With ωB97M-V//PBE0-D3(BJ), we obtain for gaseous [VF4]2 (remark: a ground state's spin is unsure) an EBS − ET (broken-symmetry singlet vs triplet) of 0.1 kJ mol⁻¹.

Calculations on an O atom (bonded to 2 Si at 1.61 to 1.62 Å with an angle of 132°; 2.9 Å into the amorphous SiO2 from the Si/SiO2 interface at the channel's upper face) in a stack of Al-doped HfO2/SiO2 on Si(001) with r2SCAN ΔSCF on HSE06 geometries (remark: atoms' shifts narrowly missed their lab check; one small model of the interface) yield an O 1s core-level shift (CLS) from the average BE inside the amorphous SiO2 covering the channel's upper face of -0.05 eV.

Calculations on a Zn atom (bonded to 4 O; to 5 O without the defect; 3.86 Å from the defect) at interstitial H (charge -1; as H on metal; nearest metals Ga at 1.5 Å, Ga at 1.9 Å, Ga at 3.1 Å, Ga at 3.6 Å and In at 3.8 Å) in In-Ga-Zn oxide (amorphous, 2:3:1 metal atomic ratio) with LAK on r2SCAN geometries (remark: such values missed their lab check; a learned potential made the glass; usually not the lowest form at this charge; includes a lasting rearrangement of the glass) yield a ⁶⁷Zn quadrupole coupling C_Q (eQV_zz/h) of -26.1 MHz.

With transition-state theory on CCSD(T)//PBE0-D3(BJ), we obtain for the gas-phase reaction Al(iPr)Cl2 → AlHCl2 + propene (remark: not checked against measurements) a log10 of the high-pressure-limit unimolecular rate constant k∞ in s⁻¹ at 200 °C of -4.5, a log10 of the high-pressure-limit unimolecular rate constant k∞ in s⁻¹ at 300 °C of -1.4 and a log10 of the high-pressure-limit unimolecular rate constant k∞ in s⁻¹ at 400 °C of 0.7.

With r2SCAN-D4//PBE0-D3(BJ), we obtain for the gas-phase reaction CH3OH → CH2OH + H (remark: not checked against measurements) a molar reaction enthalpy at 298 K of 379.6 kJ mol⁻¹.

With rev-vdW-DF2, we obtain for an adlayer of atomic F on Si-terminated MnP-type RhSi(011) (axes b < a < c) (surface cell area 1.58 nm²) (remark: the surface itself rearranges; lies above a mixture of thinner and denser layers in rev-vdW-DF2) a Φ(θ = 7.6 nm⁻²) of 6.70 eV and a mean Bader charge per adsorbate at 7.6 per nm² of -0.84 e.

Calculations on SiH3SiH2 on Rh(211) with rev-vdW-DF2 (remark: this method missed its lab check; some starts fell apart, so it may be short-lived) yield an energy of formation from SiH4(g) and H2(g) of -2.64 eV.

With optB88-vdW//r2SCAN+rVV10, we obtain for the reaction O-H* + HfCp2Cl2 → O-Hf(C5H5)Cl2* + CpH (HfCp2Cl2 = dichlorobis(cyclopentadienyl)hafnium) on hydroxylated (-111) surface of monoclinic ZrO2, with 4.5 bridging OH groups per nm² (1.33 nm² supercell) (remark: not checked against measurements; other bonds change too) a reaction energy between isolated reactants and isolated products of -1.73 eV.

With PBE0-D3(BJ)//ωB97X-D3(BJ), we obtain for gaseous Si(CF3)2 (name: bis(trifluoromethyl)silicon) (remark: this method's mean absolute error is over its lab check's limit) an adiabatic electron affinity of 2.46 eV.

With PBE0-D3(BJ)//ωB97X-D3(BJ), we obtain for gaseous IrCp(CO) (name: carbonyl(cyclopentadienyl)iridium) (remark: not checked against measurements) a vertical electron detachment energy of the anion of 1.74 eV.

With ωB97M-V//ωB97X-D3(BJ), we obtain for the breakup of the free negative ion SF2Br⁻ into SF2⁻ and Br fragments (remark: not checked against measurements) a ΔE_diss(0 K) of 2.61 eV.

Calculations on an O atom (neighbours Ga at 1.81 Å (which has 3 O), Ga at 1.89 Å (4 O), In at 2.36 Å (6 O); 2.26 Å from the defect) at an O vacancy (charge +1; the missing O was bonded to 3 Ga; nearest metals Ga at 1.7 Å, Ga at 1.9 Å, Ga at 2.3 Å, In at 3.5 Å and Ga at 3.7 Å) in non-crystalline In-Ga oxide of metal composition In:Ga = 1:5 with LAK on r2SCAN geometries (remark: not checked against measurements; a learned potential made the glass; this form is never the stable one in HSE06) yield a ¹⁷O Fermi contact term of -38.7 MHz, a principal value of A(¹⁷O) with the smallest magnitude of -22.0 MHz, a principal ¹⁷O HFCC (middle in magnitude) of -22.3 MHz and a principal ¹⁷O HFCC (largest in magnitude) of -71.6 MHz.

Calculations on the reaction C6H6N* + H2O → aniline + OH* at a full inhibitor layer of aniline (bound by aniline → C6H6N* + ½ H2; 2.0 per nm²) on bare (0001) face of cobalt (1.47 nm² supercell) with r2SCAN+rVV10 (remark: an unconfirmed saddle; the reference surface isn't in its lowest form; the saddle covers only part of the step; the top comes before the co-reactant splits) yield a transition-state Bader charge of the reacting N atom of -1.16 e, a transition-state Bader charge of the reacting O atom of -1.21 e and a transition-state Bader charge of the reacting H atom of 0.61 e.

With rev-vdW-DF2//r2SCAN+rVV10, we obtain for the etch step (*Si)SiCl3 + HCl(g) → *SiH + SiCl4(g) (HCl breaking the last Si-Si back bond; once the site has reacted with 2 HCl) on mono-H-terminated Si(100)-(2×1) (one H bonded to each dimer atom) (1.18 nm² surface cell) (remark: r2SCAN+rVV10 missed its lab check on barriers; a lower path may exist; includes a rearrangement after desorption; other bonds change too) an overall barrier height with desorption, max(Ej − Ei) for state j after state i of 2.07 eV.

Calculations on a single Al adatom on monolayer h-BN (non-reacted adsorption configuration) with DFT-PBEsol (remark: the same calculation in r2SCAN+rVV10 missed its lab check) yield a single-atom adsorption strength relative to the gas-phase atom (higher = more strongly bound) of 0.36 eV.

With DFT-PBEsol, we obtain for the band of the symmetric Si-Cl stretch of Cl bonded to Si (mixed with the motion of the slab's own bonds; skeletal bend at Si bonded to three Cl and O; one mode per cell) at the reacting site after the step O-H* + Si(nPr)Cl3 → O-SiCl3* + C3H8 on OH-terminated α-cristobalite SiO2(101) with 4.9 single Si-OH groups per nm² (cell area 1.6 nm²) (remark: such values missed their lab check in r2SCAN+rVV10; the product may have lower forms; less sure, as it couples to atoms that were held) a vibrational frequency in the harmonic approximation of 442 cm⁻¹.